{"compound": "ZnInAsTe", "space_group": "Pmm2", "method": "r²SCAN+rVV10", "theoretical density [g cm⁻³]": 5.64, "E_compound − E_competing phases [meV atom⁻¹]": 38, "cohesive energy Ec [eV/atom]": 2.88}
{"compound": "Pd(IO3)2", "space_group": "Pbca", "method": "HSE06", "calculated smallest direct gap [eV]": 3.02}